Task: estimate the DD-r2SCAN result for Hf-site Ti in hafnium zirconate (HfZrO4) (Pc) (net spin moment: 1 μB for charge -1, 2 μB for charge -2).
Answer: mass-weighted displacement ΔQ between the charge states (-1/-2) 1.44 amu^½ Å and largest displacement of an atom between the charge states (-1/-2) 0.16 Å

Task: estimate the HSE06 result for substitutional nitrogen (N_O) near the interface in an amorphous Al2O3-on-InGaZn4O7 stack, both layers amorphous (distance to interface 1 = 1.0 Å, in a-InGaZn4O7, nearest neighbors 1 × Al, 2 × Ga, 1 × Zn) (remark: one site in one model; a metastable level; the glass itself may hold the carrier; includes a wider rearrangement of the stack; not converged with the cell's size; this method missed its lab check; includes rebonding).
Answer: mass-weighted displacement ΔQ between the charge states (+4/+3) 11.9 amu^½ Å